DFT results

orthorhombic Hf0.5Zr0.5O2(100) on amorphous SiO2, Zr atom (bonded to 7 O at 1.99 to 2.71 Å; 6.9 Å from the defect's centre; 1.3 Å into the orthorhombic Hf0.5Zr0.5O2 from the interface) at interstitial H (charge +1; 1.0 Å into the amorphous SiO2 from the interface) in a stack / PBEsol ΔSCF on HSE06 geometries (remark: atoms' shifts narrowly missed their lab check; one small model of the interface; the alloy is an ordered stand-in) / ΔBE Zr 3d vs. the mean reference line in pristine orthorhombic Hf₀.₅Zr₀.₅O₂ 0.28 eV / Zr 3d initial-state shift relative to the mean line in orthorhombic-phase Hf₀.₅Zr₀.₅O₂ without the defect 0.13 eV / final-state term of ΔE_B(Zr 3d) relative to the mean E_B inside defect-free orthorhombic Hf₀.₅Zr₀.₅O₂ 0.15 eV